1. gaseous Sc(OH)2, name: dihydroxoscandium: ωB97M-V//ωB97X-D3(BJ) Sc 4s weight in the hole orbital created by vertical ionization 62 %, Sc 3d weight in the hole orbital created by vertical ionization 24 %, residual weight of the vertically ionized orbital after projecting out the occupied free-atom shells 14 %, r_rms (ionized orbital, vertical ionization) 1.8 angstrom